First-principles data

The (001) face of ordered SrSe0.8Te0.2 [I4/m] (9.4 Å thick film) was studied in HSE, where its CBM depth below vacuum equals 1.94 eV.
Within SG4, Zn4Si4Bi6SbP [P1] is found to have a ΔE_f of 0.22 eV per atom.
Within PBEsol+DMFT, a neutral Ni vacancy in Ta2Pd9Ni [P4/mmm] (48-atom cell) is found to have a largest long-lived d-shell local moment in the paramagnetic state of 0.892 Bohr magnetons and an instantaneous d-shell moment (maximum over sites) of 1.038 Bohr magnetons.
Within SevenNet-l3i5 (machine-learned potential), the (001) surface of LaAlO3 [C2/c] (11.3 Å film) is found to have a surface energy per unit area of 0.68 J m-2.
Within PET-MAD-S 1.6 (machine-learned potential), a Cd(Ag) center in Ag4Zn [C2/m] (on 1 of 24 sublattice sites) is found to have an energy of substitution of -0.04 eV.
Within HSE06+D3, a 2D sheet of Hf3TiS2Se6 [C2/m] (1L) is found to have a theoretical band gap E_g of 0.96 eV.
A Pb(Sn) center (next to 4 S and 2 Se) in ZrSnS3Se [C2/m] (on 1 of 4 sublattice sites) was studied in LDA (remark: doubtful: it includes the strain energy of another functional's geometry), where its energy of substitution equals 0.99 eV.
Within HSE, a neutral P(i) center in In3N2P [Cc] (36-atom supercell) is found to have a theoretical largest energy gap near the Fermi level of 0.353 eV and a theoretical HOMO-LUMO gap of 0.000 eV.